Compound	Space group	Case	Functional	Remark	Result
InGa2AlSb4	I-4	-	r²SCAN	-	calculated electronic band gap 0.66 eV
MnOsAl	P4/nmm	-1% uniaxial strain along [100]	HSE	-	calculated electronic band gap 0.00 eV
intermetallic CaPdCu	Imma	-	optB88-vdW	-	V/N 18.2 Å³/atom
intermetallic MgZrAuAg	F-43m	-	MS-PBEl	-	formation energy per atom -0.49 eV/atom
SrTiSi2O7	Cmcm	-0.75% uniaxial strain along [001]	rigid-ion Morse (force field)	-	energy difference ΔE with respect to the unstrained lattice 0.620 meV/atom; uniaxial stress (+ tensile, − compressive) -2.165 GPa
SnTe2 (tin telluride)	P-3m1	-	BEEF-vdW	-	V/N 32.9 Å³/atom
intermetallic HfNbCu	P4/nmm	-	PET-MAD-S 1.6 (machine-learned potential)	-	bulk modulus B 125 GPa
Zr3PbO8 (zirconium lead oxide)	P-43m	-	G0W0+BSE	-	index of refraction at 589 nm (excitons included) 2.514
In7PAs6	R3m	-	GGA-PBEsol	-	lowest Γ-point phonon frequency excluding acoustic modes (imaginary reported as negative) 24.63 cm⁻¹; κ_l,avg (300 K) 18.68 W m-1 K-1; κ_lat ⊥ c at 300 K 18.92 W m-1 K-1; average lattice thermal conductivity of the isotopically pure crystal at 300 K 18.71 W m-1 K-1
Ti6GaSb	Pm-3	-	HSE	-	calculated electronic band gap 0.00 eV
intermetallic CaYPd4Ga2	P-6m2	-	GGA-PBEsol	-	elastic constant C33 104.8 GPa; elastic constant C44 33.24 GPa; Poisson's ratio ν_H in the Hill approximation 0.329; longitudinal wave velocity of the polycrystalline aggregate 4.163 km/s; v_t (polycrystal) 2.104 km/s; Θ_D (elastic) 265.7 K
ordered SnSe0.5S0.5	Pmc21	-	rev-vdW-DF2	-	V/N 27.4 Å³/atom
MnRhCoSi	F-43m	-	PBEsol+SOC	-	density of states within about 0.2 eV of the Fermi energy 0.286 states/eV per atom; largest single-site spin moment (m_max) 3.299 Bohr magnetons; maximum magnitude of the site-projected orbital moment 0.034 Bohr magnetons
NaAuBaSe2 (sodium gold barium selenide)	P2/c	constrained to the NaAuPbSe2 lattice	GGA-PBEsol	-	calculated electronic band gap 1.70 eV
NaIrTe2 (sodium iridium telluride)	P-3m1	-	rSCAN	doubtful: it includes the strain energy of another functional's geometry	formation energy per atom -0.60 eV/atom
Lu2ZnSb (lutetium zinc antimonide)	Amm2	-	r2SCAN-L	-	V/N 23.6 Å³/atom